Computed values

cubic calcium pyrotantalate (space group Fd$\bar{3}$m, No. 227), at 5 GPa
functional: r2SCAN meta-GGA
lowest optical phonon at the zone centre (negative if imaginary): 56.14 cm⁻¹
mean electronic relative permittivity: 4.490
long-wavelength refractive index (mean over directions): 2.119
birefringence (extraordinary less ordinary index): 0.000

MgCd3S2Se2 (space group R3m), at 1.5 GPa
functional: DFT (PBEsol)
lowest optical phonon at the zone centre (negative if imaginary): 26.35 cm⁻¹

Zn2Hg2SeTe3 (space group P3m1), -0.8% biaxial strain in the (10-10) plane
functional: DFT (PBEsol)
lowest optical phonon at the zone centre (negative if imaginary): 19.36 cm⁻¹

tetragonal lanthanum iron aluminum oxide La$_{2}$FeAlO$_{6}$ (space group I4/m, No. 87), -1.5% biaxial strain in the (001) plane
functional: HISS
remark: not the ground state
lowest optical phonon at the zone centre (negative if imaginary): -25.82 cm⁻¹

orthorhombic intermetallic AuCu$_{2}$Ag (space group Pmmm, No. 47)
functional: PET-MAD-S 1.6 (machine-learned potential)
lowest optical phonon at the zone centre (negative if imaginary): 80.23 cm⁻¹

TiNbRu6 (space group P4/mmm)
functional: DFT (PBEsol)
lowest optical phonon at the zone centre (negative if imaginary): 116.3 cm⁻¹
resistivity from phonons at 300 K (in the basal plane): 20.87 μΩ cm
resistivity from phonons at 300 K (along c): 24.65 μΩ cm
electron-phonon coupling constant λ: 1.150
electrons' mean free path at 300 K: 2.962 nm

orthorhombic Al$_{5}$As$_{3}$Sb$_{2}$ (space group Imm2, No. 44), +2% biaxial strain in the (001) plane
functional: r2SCAN meta-GGA
lowest optical phonon at the zone centre (negative if imaginary): 65.92 cm⁻¹
mean lattice thermal conductivity at 300 K: 34.95 W/(m K)
mean lattice thermal conductivity at 300 K with a single isotope of each element: 35.68 W/(m K)

rhombohedral palladium platinum hydride PdPtH$_{6}$ (space group R$\bar{3}$, No. 148)
functional: HSE06 hybrid DFT
lowest optical phonon at the zone centre (negative if imaginary): 148.4 cm⁻¹